Calculated properties

Q: What does HSE06-D3(BJ)//r²SCAN+rVV10 give for the reaction CH2* → CH* + H* (decomposition of an adsorbed fragment; the group's H moves to a surface Ge atom that is two bonds from its site) bridging the two atoms of one dimer (Ge and Ge) on Ge-capped Si(001)-(2×1) surface, otherwise clean (2.36 nm² cell) (remark: its k-points omit Γ, so the gap may be too wide)?
A: The theoretical gap of the thin slab with its surface states (before the step) is 1.03 eV, the highest occupied level of the slab (before the step, relative to vacuum) is -5.13 eV, the lowest unoccupied level of the slab (before the step, relative to vacuum) is -4.10 eV, the theoretical gap of the thin slab with its surface states (at the transition state) is 0.89 eV and the theoretical gap of the thin slab with its surface states (with the products adsorbed) is 1.07 eV.